According to PET-OMat-S (machine-learned potential), LuFeCrO4 [R3m] has a volume of 12.6 Å³ per atom. At the PBE+U level, NaFe2Ge3O9 [P-1] shows a largest spin moment on one atom of 4.280 μB. According to SevenNet-0 (machine-learned potential), InFeO3 [Pm-3m] (remark: without LO-TO splitting) has a highest zone-center phonon frequency of 597 cm⁻¹. At the PET-OMat-S (machine-learned potential) level, Ta2ZnSi [Pmmm] shows a formation energy of -0.09 eV per atom. At the DFT-PBEsol level, Ta5MoC6 [C2/m] shows a density of states within about 0.4 eV of the Fermi level of 0.345 states/eV per atom. According to HSE06@PBE, zirconium(IV) sulfide [P4_2/nmc] has a theoretical band gap of 1.94 eV. Measurements on ZrS2 (P-3m1) find a band gap of 1.82 eV. At the MACE-MPA-0 (machine-learned potential) level, Y2CdO4 [I4/mmm] (at 4 GPa) shows a volume of 13.8 Å³ per atom. At the DFT-PBEsol level, a 2D form of Ga6TeSe2S3 (-1.6% uniaxial strain along a shortest lattice vector) (remark: doubtful) shows an electron affinity of 4.08 eV. At the DFT-PBEsol level, 39R-silicon carbide (+3% biaxial strain in the (11-20) plane, other dimensions held) shows an energy relative to the unstrained cell of 31.16 meV/atom and a mean in-plane stress, positive in tension of 15.48 GPa. According to HSEsol, Ge3Si5 [Amm2] has a theoretical smallest direct gap of 1.087 eV. At the PBE+D3(BJ) level, ZrSSe [C2/m] (on the lattice of SnSSe) (remark: doubtful) shows a mean electron effective mass of 0.53 electron masses. According to DFT-PBE, Ti7Nb2 [P-6m2] (+1.6% uniaxial strain along [0001]) has a lattice constant a of 4.618 Å, a lattice constant c of 8.535 Å, a density of 5.486 g/cm³, a mean distance to the nearest neighbour of 2.720 Å, a shortest distance from Ti to its first shell of neighbours of 2.666 Å and a longest distance from Ti to its first shell of neighbours of 3.032 Å.